Simulation summary

Calculations on the (20-25) surface of ilmenite-type CuVO3 (space group R-3, rhombohedral) with DFT (r2SCAN) yield a surface energy γ of 0.6 J m⁻².
Calculations on the (112) surface of orthorhombic Ti2Mn2FeAl (space group Cmcm, orthorhombic) with DFT (r2SCAN) yield a surface energy γ of 2.1 J m⁻².
Calculations on the (221) surface of tetragonal Mn3Co (space group P4_2/mnm, tetragonal) with DFT (r2SCAN) yield a surface energy γ of 2.0 J m⁻².
Calculations on the (116) surface of tetragonal MnIrAl (space group I4/mmm, tetragonal) with DFT (r2SCAN) yield a surface energy γ of 1.9 J m⁻².
Calculations on the (11-20) surface of Mn3CrTe6 (space group P-31c) with DFT (r2SCAN) yield a surface energy γ of 0.4 J m⁻².
With DFT (r2SCAN), we obtain for the (201) surface of tetragonal Mn2PdGa8 (space group P4/mmm, tetragonal) a surface energy γ of 1.2 J m⁻².
With DFT (r2SCAN), we obtain for the (010) surface of orthorhombic Nb4O5 (space group Cmmm, orthorhombic) a surface energy γ of 0.7 J m⁻².
With r2SCAN+rVV10, we obtain for the (01-12) surface of trigonal Cr2Al (space group P-3m1, trigonal) a surface energy γ of 2.5 J m⁻².
Calculations on the (101) surface of tetragonal Ag2ScInTe4 (space group I-4, tetragonal) with DFT (r2SCAN) yield a surface energy γ of 0.3 J m⁻².
Calculations on the (001) surface of MnCo2B (space group Immm) with DFT (r2SCAN) yield a surface energy γ of 1.9 J m⁻².
With DFT (r2SCAN), we obtain for the (112) surface of tetragonal NaBaAlWO6 (space group P4_2/mmc, tetragonal) (remark: may be polar) a surface energy γ of 2.9 J m⁻².
With DFT (r2SCAN), we obtain for the (001) surface of orthorhombic TiMnH (space group Pmma, orthorhombic) a surface energy γ of 1.4 J m⁻².
Calculations on the (111) surface of Ba2BiSbO6 (space group Fm-3m) with DFT (r2SCAN) yield a surface energy γ of 0.8 J m⁻².
With DFT (r2SCAN), we obtain for the (112) surface of tetragonal Cs5AuSn4 (space group I-4, tetragonal) a surface energy γ of 0.2 J m⁻².
Calculations on the (11-20) surface of rhombohedral PbSnS2 (space group R-3m, rhombohedral) with r2SCAN+rVV10 (remark: perhaps lowered by a distortion) yield a surface energy γ of 0.4 J m⁻².
With DFT (r2SCAN), we obtain for the (11-23) surface of hexagonal Nb3Mn3ZnSi2 (space group P-62c, hexagonal) a surface energy γ of 2.4 J m⁻².
Calculations on the (0001) surface of Sr2Mg3ZnP4 (space group P3m1) with DFT (r2SCAN) yield a surface energy γ of 0.7 J m⁻².
Calculations on the (110) surface of cubic Fe2RuPd (space group Fm-3m, cubic) with DFT (r2SCAN) yield a surface energy γ of 2.1 J m⁻².
With r2SCAN+rVV10, we obtain for the (130) surface of orthorhombic Mn2TeCl2 (space group Ibam, orthorhombic) a surface energy γ of 0.3 J m⁻².
With r2SCAN+U, we obtain for the (001) surface of monoclinic Mn2IF3 (space group C2, monoclinic) a surface energy γ of 0.1 J m⁻².
With DFT (r2SCAN), we obtain for the (001) surface of tetragonal KBaHgSb (space group P4/nmm, tetragonal) a surface energy γ of 0.4 J m⁻².
Calculations on the (104) surface of tetragonal Sm2MoMn3Ge4 (space group P-4m2, tetragonal) with DFT (r2SCAN) yield a surface energy γ of 1.3 J m⁻².
With DFT (r2SCAN), we obtain for the (001) surface of tetragonal Zr2O2Te (space group I4/mmm, tetragonal) a surface energy γ of 1.4 J m⁻².
With DFT (r2SCAN), we obtain for the (211) surface of orthorhombic K4TlAgS4 (space group I222, orthorhombic) a surface energy γ of 0.3 J m⁻².